- amorphous ternary oxide containing indium and gallium in a mole ratio of 1 to 5, O vacancy with one H 2.1 Å away (charge 0; as H on metal; the missing O was bonded to 3 Ga; the metals nearest to the vacant site are Ga at 1.7 Å, Ga at 2.2 Å, Ga at 2.4 Å, Ga at 3.2 Å and Ga at 3.4 Å): HSE06 on r²SCAN geometries (remark: not checked against measurements; a learned potential made the glass; this form is never the stable one in HSE06) standard deviation of the complete electron paramagnetic resonance line shape from hyperfine coupling to indium, gallium and hydrogen nuclei 158.7 mT, standard deviation of the complete electron paramagnetic resonance line shape from hyperfine coupling to all indium, gallium and hydrogen nuclei but the single largest contributor 4.1 mT, fractional spin participation ratio in a supercell of approximately 180 atoms 0.017